tetragonal GaMoSi2 (P4_2/mnm)
functional: r²SCAN
net magnetic moment: 0.00 μB per atom

tetragonal HgNa2O2 (I4/mmm)
functional: r²SCAN
net magnetic moment: 0.00 μB per atom

hexagonal PtY2As2 (P6_3mc)
functional: r²SCAN
net magnetic moment: 0.00 μB per atom

CaRu2O5 (P42/mnm)
functional: HSE06
net magnetic moment: 0.00 μB per atom

orthorhombic Ni2O (Imma)
functional: r2SCAN+U
net magnetic moment: 0.69 μB per atom

TiWN3 (C2/m)
functional: r²SCAN
net magnetic moment: 0.00 μB per atom

orthorhombic Cu4Nb (Immm)
functional: r²SCAN
net magnetic moment: 0.00 μB per atom

monoclinic Cu7O3 (P2/m)
functional: r²SCAN
net magnetic moment: 0.00 μB per atom

Mg4V7Tc5O24 (R3)
functional: r²SCAN
net magnetic moment: 0.00 μB per atom

monoclinic RuSF2 (P2_1/c)
functional: r2SCAN+rVV10
remark: the magnetic order is undecided
net magnetic moment: 0.11 μB per atom

zinc-blende iron monoarsenide
functional: r²SCAN
net magnetic moment: 0.00 μB per atom

orthorhombic Bi2Ir3Ta3 (Amm2)
functional: r2SCAN+rVV10
net magnetic moment: 0.00 μB per atom